Al5Ga4Zn (space group No. 2), point defect Si_Ga (site 2 of 2), 1 in 20
functional: DFT-LDA
remark: doubtful: it includes the strain energy of another functional's geometry
substitution energy E_sub: 0.4 eV

AuBe12 (space group No. 139), point defect Ag_Au, 1 in 4
functional: HSE06 hybrid DFT
substitution energy E_sub: 0.5 eV

diindium selenide (space group No. 12), point defect Pb_In (next to 4 In and 2 Se), 1 in 16
functional: vdW-DF-C09
remark: doubtful: it includes the strain energy of another functional's geometry
substitution energy E_sub: 0.3 eV

chalcopyrite cadmium tin diphosphide (space group No. 122), point defect Sc_Cd, 1 in 8
functional: HSE06 hybrid DFT
remark: doubtful: it includes the strain energy of another functional's geometry
substitution energy E_sub: -0.8 eV